Simulation summary

- W₂CSi (P6̄m2, hexagonal): PBEsol (remark: without LO-TO splitting) maximum zone-center phonon frequency (no LO-TO splitting) 623 cm-1